First-principles data

With ωB97X-D3(BJ), we obtain for the gas-phase reaction MoH2Cp2 + SiF(OH)(OSiH3)2 → MoH(OSiF(OSiH3)2)Cp2 + H2 (second reactant: a molecular model of a silanol beside a fluoride; surface modeled: silica) a ΔS‡(298 K, 1 bar) relative to separated reactants on the singlet surface of -195.2 J/(mol K) and a ZPE contribution to ΔH‡ relative to the separated reactants on the singlet surface of -5.6 kJ mol⁻¹.

Calculations on HfO₂ with the monoclinic P21/c structure and dual cation substitution by Ba (6.25%) and Ta (12.5%) (no applied stress, one SQS realization with cell contents Hf₂₆Ta₄Ba₂O₆₄) with DFT-HSE06 (remark: not checked against measurements) yield a smallest pseudocubic lattice constant of 5.149 Å, a b_pc (a_pc ≤ b_pc ≤ c_pc) of 5.200 Å and a longest pseudocubic axis of 5.417 Å.

With r2SCAN+rVV10//rev-vdW-DF2, we obtain for SiF₂I(ads) → SiF₂(ads) + I(ads) on clean Si-terminated ZrSi₂(021), axes c < a < b (remark: not checked against measurements) a ΔE_rxn (species adsorbed separately) of -0.97 eV.

Calculations on the reaction Al-O + H2O → Al-OH + H-O of one molecule with one Al-O bond in non-crystalline LaAlO₃ (at a representative 1.73 Å Al–O bond, attacked Al coordinated by 4 O, leaving O by 2 Al and 2 La at 84°, 118° and 131° to the bond) with r2SCAN+rVV10 (remark: barely checked against measurements; a learned potential made the glass; other bonds change too; probably about 0.2 eV too low, to judge by coupled cluster on molecules; the search is unsure in glasses with a metal; includes the molecule's move from another atom, where it may react more easily; the attacked bond doesn't fully break) yield an E_act with respect to the molecule's most favorable state next to the bond of 1.47 eV.

Calculations on a Ti atom (bonded to 4 Br, and to O of the surface) of intact adsorbed TiBr4 on Si(100)-(2×1), with one OH and one H on each dimer, and every OH on the same side of the row (coverage 0.85 per nm²) with r2SCAN on r2SCAN+rVV10 geometries (remark: the surface is metastable, as it has a lower form; less sure, as electrons probably drifted into a level that the hole pulls down) yield a Bader charge on core-ionised Ti, counting the hole's positive charge of 1.57 e and a Bader electrons gained by the adsorbate upon core-hole creation (overestimates the charge transfer) of 0.62.

With DFT-HSE06, we obtain for an adsorbed Ni atom on an isolated single layer of 2D antimony in the buckled honeycomb phase (remark: not checked against measurements) a binding energy of the free neutral atom to the sheet (positive if bound) of 2.64 eV.

With DD-PBE0 on HSE06 geometries, we obtain for Cu replacing Zn adjacent to In replacing Zn (Cu_Zn–In_Zn) in wurtzite ZnO in P6₃mc (charge +1, spin 1/2, about C1 symmetry, nucleus: In with 4 O at 2.03 to 2.06 Å, part of the defect, 3.39 Å from the atom with the most spin) an e²Qq/h of ¹¹⁵In of -69.3 MHz and a spin density integrated over the atom's Voronoi cell of 0.000 electrons.

With r2SCAN ΔSCF on r2SCAN+rVV10 geometries, we obtain for a surface Al atom (bonded to F and 3 N; 1.7 Å below the adsorbate-free surface's top heavy atom) beside intact adsorbed acetic acid on AlN(0001), with three F for every four top Al atoms (coverage 1.00 per nm²) (remark: its lab check passed, but had no case like this; the slab has an unscreened polarization field; the slab's own field lowers the top's lines by roughly 0.55 eV against the substrate's; a bond of the surface opens) a ΔE_B(Al 2p3/2) relative to the substrate line of -0.30 eV and an initial-state Al 2p3/2 chemical shift referenced to the substrate signal of -0.73 eV.

Calculations on Si replacing B adjacent to a missing B atom (Si_B–v_B) in h-BN (at the measured lattice, charge -1, spin 1/2, about C1 symmetry, nucleus: N with 2 B at 1.42 to 1.58 Å and 1 Si at 1.64 Å, part of the defect, 2.81 Å from the atom with the most spin) with PBEsol on HSE06 geometries yield an a_iso(¹⁴N) of -0.47 MHz, a ¹⁴N anisotropic hyperfine constant b (A∥ = a + 2b) of 0.43 MHz, a ¹⁴N quadrupole coupling constant e²qQ/h of -2.31 MHz and a spin density integrated over the atom's Voronoi cell of 0.006 electrons.

Calculations on interstitial Cu at the Sb core of the 30° Shockley partial in GaSb in F-43m (Burgers vector 1/6⟨112⟩, line along ⟨110⟩, glide plane (111), core structure: glide set, with its core atoms paired along the line, one defect per 17.3 Å of line) with DFT-r2SCAN yield a nearest-neighbour distance of Cu in the bulk, charge state +1 of 2.59 Å and a q_Löwdin(Cu), bulk, defect charge +1 of 0.77 e.

Calculations on the etch step (*Ge)(*GeF)GeF2 + F(g) → (*Ge)GeF3 + *GeF• (F• breaking the Ge-Ge chain bond; once the site has reacted with 1 F2) on Ge(110) with one F on each top Ge atom (1.36 nm² slab cell) with r2SCAN+rVV10 (remark: this method missed its lab check on barriers; no saddle was found; semilocal DFT tends to lower or remove radicals' barriers) yield an activation barrier relative to the initial state of 0.00 eV.

With B3LYP-D4/C-PCM with no outer waters, we obtain for the [Bi(C₄H₃O₆)(H₂O)₃] species in an aqueous medium (roughly octahedral, singlet, ligand bound by 1 alcohol O and 2 carboxyl O, protonated at alcohol O; ligand, in any protonation state: L-tartrate) a bond length between bismuth and the ligand's alcohol O of 2.166 Å, a min. Bi–O bond length (ligand carboxyl O) of 2.295 Å, a length of the longest bismuth–carboxyl oxygen bond of 2.307 Å, a min. Bi–water bond length of 2.570 Å and a maximum Bi–O distance to coordinated water of 2.706 Å.

With CCSD(T)//ωB97X-D3(BJ), we obtain for the gas-phase formation of TaH₂Cl₃ and AlH₂Cl from TaHCl₄ and AlH₃ via ligand exchange (remark: not checked against measurements) a ΔH_rxn at 298 K of -18.6 kJ mol⁻¹.

Calculations on Ga on Al's site next to a vacancy of O in theta-Al2O3 in C2/m (charge +1, spin 1/2, on the Al site with 4 O at a mean 1.77 Å and the O site with 3 Al at a mean 1.83 Å, about Cs symmetry, nucleus: O with 3 Al at 1.76 to 1.83 Å, 3.34 Å from the atom with the most spin, mean of 2 alike) with DFT-HSE06 (remark: this charge is never the stable one) yield a ¹⁷O HFC principal value A_ii (lowest in magnitude) of -8.26 MHz, an intermediate-magnitude principal value of the ¹⁷O hyperfine tensor of -8.29 MHz, a largest-magnitude principal value of the ¹⁷O hyperfine tensor of -15.6 MHz and a core correction A_1c to the ¹⁷O Fermi-contact hyperfine coupling of 1.65 MHz.

Calculations on Ge diffusion via vacancies in NbSi₂ in P6₂22 (replacing silicon, with a silicon-site vacancy as its partner) with PBEsol on r2SCAN geometries (remark: the same calculation in r2SCAN missed its lab check) yield an activation energy of diffusion at a fixed vacancy concentration of 0.67 eV.

With RPBE//r2SCAN+rVV10, we obtain for the removal of one surface atom as Cu(g) on F-covered Cu(100) at a coverage of 1.0 F atoms/nm², starting from the clean surface (1.01 nm² slab cell) (remark: not checked against measurements; an upper bound) a removal energy at the easiest site found, with any ligands taken from the surface of 3.28 eV.